Calculated properties

| Formula | Symmetry | Case | Theory | Remark | Result | experiment |
|---|---|---|---|---|---|---|
| GeSi2O6 | C222 | -1.5% biaxial strain in the (001) plane | DFT (PBE) | doubtful | direction-averaged hole mass mh (harmonic mean) 2.564 m_0 | - |
| fluorite-type lutetium dihydride | Fm-3m, No. 225 | +0.75% biaxial strain in the (110) plane | PET-OMAD-S (machine-learned potential) | - | E_strained − E_unstrained 1.052 meV/atom; mean in-plane stress (negative in compression) 2.377 GPa | - |
| Ge1 Hf1 O8 Si2 | Pm, No. 6 | - | PET-OMAD-S+D3(BJ) (machine-learned potential) | - | modulus of rigidity (Hill average) 152.5 GPa; VRH-averaged elastic modulus E 382.9 GPa | - |
| Nb1 O4 V1 | Cmmm, No. 65 | at 16 GPa | DFT (PBEsol) | - | mean density of states in a window of roughly ±0.2 eV centred on EF 0.525 states/eV per atom; spin polarization P close to the Fermi level 79.06 %; largest local spin magnetic moment μ_spin 1.379 μ_B | - |
| MoSSe | P63mc | +1.6% uniaxial strain along [1-100] | TASK | doubtful | conduction-band effective mass 0.60 m_0 | - |
| hexagonal germania | - | - | r2SCAN meta-GGA | doubtful: it includes the strain energy of another functional's geometry | enthalpy of formation -1.7 eV per atom | formation enthalpy = -131.7 kcal/mol (quartz type) |
| Mo1 Te4 W1 | - | atomically thin sheet | r2SCAN meta-GGA | doubtful: it includes the strain energy of another functional's geometry | enthalpy of formation -0.2 eV per atom | - |
| Al3 P1 Sb2 | I4/mmm, No. 139 | - | DFT (PBE) | - | average volume per atom 22 Å3/atom | - |
| C3 Si3 Sn2 Zr2 | R3m, No. 160 | - | DFT-LDA | - | mean density of states in a window of roughly ±0.2 eV centred on EF 0.529 states/eV per atom | - |
| Pb2ZrTiO6 (PZT 50/50) | P4mm, No. 99 | +2.4% biaxial strain in the (001) plane, other dimensions held | r2SCAN meta-GGA | doubtful | conduction-band effective mass 0.99 m_0 | - |
| hexagonal diamond silicon | P6_3/mmc, No. 194 | +0.5% uniaxial strain along [1-100] | DFT (PBEsol) | - | length of lattice vector a 3.839 Å; cell length c 6.322 Å; ρ 2.319 g/cm3; mean nearest-neighbour distance 2.350 Å; shortest center-to-vertex distance in the Si coordination polyhedron 2.350 Å; longest Si–neighbour distance in the first coordination sphere 2.367 Å | unstrained Si (diamond type, Fd-3m): density = 2.33 g/cm³; unstrained Si (δ-Si, α-La type, P63/mmc): a = 3.8, c = 6.28 Å (decompressed from β-Si) |
| In2ScAlN4 | Cm | -1% uniaxial strain along [100] | r2SCAN meta-GGA | - | longest Sc–neighbour distance in the first coordination sphere 2.155 Å; mean transverse strain ε_trans 0.305 % | - |